formula  symmetry  system  theory  remark  result
PbSnBa<sub>2</sub>O<sub>6</sub>  C2/m  -2% uniaxial strain along [100]  HSE06 hybrid DFT  -  theoretical smallest direct gap 1.535 eV; energy relative to the unstrained cell 3.875 meV/atom; uniaxial stress, positive in tension -4.230 GPa
CrWTiC<sub>3</sub>  P3m1  -  optB88-vdW  -  volume 10 Å³/atom
Sn<sub>3</sub>Si<sub>2</sub>Ge<sub>2</sub>C<sub>3</sub>  Cm  -  AM05  -  density of states within about 0.4 eV of the Fermi level 0.192 states/eV per atom
AuLiGe<sub>2</sub>  P-6m2  -  HSE06 hybrid DFT  -  volume 34 Å³/atom
GaKSSe  C2/m  -  rVV10  -  energy of formation -0.9 eV/atom
LiNbO3-type ZnGeO3  R3c  -  HSE12s  -  theoretical smallest direct gap 4.170 eV
tau-AlMn  -  -1.6% biaxial strain in the (110) plane  SevenNet-l3i5 (machine-learned potential)  -  volume 13 Å³/atom
AgH4MoNO4  I-4  -  vdW-DF-C09  -  volume 12 Å³/atom
GaInTi<sub>6</sub>N<sub>2</sub>  Fm-3m  -  PET-OMAD-S (machine-learned potential)  -  elastic Debye temperature 390.2 K
ZnCuY<sub>2</sub>Sb<sub>2</sub>O<sub>2</sub>  P-4m2  -  HSE06 hybrid DFT  -  theoretical band gap 0.0 eV
Hf<sub>2</sub>S<sub>2</sub>SeTe  P3m1  on the lattice of Ti2S2SeTe  DFT-LDA  -  density of states within about 0.2 eV of the Fermi level 0.299 states/eV per atom
Zn<sub>2</sub>PtPd<sub>3</sub>Sc<sub>4</sub>  Cm  -  r2SCAN meta-GGA  -  mean distance from Pd to its 10 nearest neighbours 2.785 Å; mean distance from Pt to its 10 nearest neighbours 2.778 Å
CuMgKS<sub>2</sub>  P2/c  at 3 GPa  HISS  -  volume 21 Å³/atom
RuGe2  C2/m  +1% uniaxial strain along [100]  r2SCAN+rVV10  -  volume 15 Å³/atom
Ag<sub>3</sub>LaSi<sub>2</sub>  Cmmm  -  HSE06 hybrid DFT  -  density of states within about 0.2 eV of the Fermi level 0.292 states/eV per atom
BaBe2PAs  I4mm  -  PET-OMAD-S (machine-learned potential)  -  shear modulus (Hill average) 33.67 GPa; Young's modulus (Hill average) 85.50 GPa; elastic constant C11 123.5 GPa; elastic constant C12 31.49 GPa; elastic constant C13 43.51 GPa; elastic constant C33 79.95 GPa
SrSbAs  P3m1  -  SevenNet-l3i5 (machine-learned potential)  doubtful  volume 31 Å³/atom
AlZnNi<sub>3</sub>Ca  P2/m  -0.5% uniaxial strain along [100]  DFT (PBEsol)  -  volume 14 Å³/atom
SnZn<sub>2</sub>SiN<sub>4</sub>  I-4  -  PET-MAD-S 1.6 (machine-learned potential)  -  shear modulus (Hill average) 91.64 GPa; Young's modulus (Hill average) 233.3 GPa; elastic constant C11 241.3 GPa; elastic constant C12 129.8 GPa; elastic constant C13 138.1 GPa; elastic constant C33 245.0 GPa
CuRhTe<sub>4</sub>  P2/m  at 4 GPa  BLYP  -  density of states within about 0.2 eV of the Fermi level 0.426 states/eV per atom
NbAlSrBaO<sub>6</sub>  F-43m  -  DFT (PBEsol)  -  bulk modulus 177 GPa
ordered Ga<sub>0.375</sub>Al<sub>0.625</sub>As  R3m  -  PET-OMAD-S (machine-learned potential)  -  energy of formation -0.4 eV/atom
Ga<sub>3</sub>AlGeAs<sub>2</sub>Se  Cm  -  MACE-MPA-0+D3(BJ) (machine-learned potential)  -  shear modulus (Hill average) 27.57 GPa; Young's modulus (Hill average) 72.60 GPa; highest zone-centre vibration of the computed cell 333.3 cm⁻¹; energy of mixing from Ga4GeAs2Se and Al4GeAs2Se in the I-42m structure -2.678 meV/atom; Poisson's ratio (Hill average) 0.316; longitudinal speed of sound in a polycrystal 4.617 km/s
InP2O4Br  P4/mmm  -  r2SCAN meta-GGA  -  density of states within about 0.2 eV of the Fermi level 0.086 states/eV per atom
Al<sub>2</sub>GaInSb<sub>4</sub>  Cm  -  DFT (PBEsol)  -  mean electron mass 0.04 m_e
Ir3Mg  Cmmm  on the lattice of Ir3Zn  r2SCAN meta-GGA  -  density of states within about 0.2 eV of the Fermi level 0.693 states/eV per atom; mean Fermi velocity 5.468 10⁵ m/s; Drude plasma energy (mean over directions) 7.298 eV; resistivity times mean free path, ρλ (mean over directions) 6.617 10⁻¹⁶ Ω m²
TaRh  P4/nmm  -  r2SCAN meta-GGA  -  energy of formation -0.4 eV/atom
Al<sub>3</sub>NAs<sub>2</sub>  I-4m2  +1.5% biaxial strain in the (001) plane  PET-MAD-S 1.6+D3(BJ) (machine-learned potential)  -  volume 18 Å³/atom
Be<sub>4</sub>Cd<sub>2</sub>SOTe<sub>4</sub>  C2  -  r2SCAN meta-GGA  -  mean electron mass 0.23 m_e
Ba<sub>3</sub>GeS<sub>3</sub>O<sub>2</sub>  Cmm2  -  MACE-MPA-0 (machine-learned potential)  doubtful: the cell and its end members may not have kept one structure  energy of mixing from Ba3GeO5 and Ba3GeS5 in the P-43m structure 21.96 meV/atom
IrAlF<sub>6</sub>  R-3  -  vdW-DF-C09  -  energy of formation -2.4 eV/atom
InAl4SbAs4  R3m  -  HISS  -  theoretical band gap 1.7 eV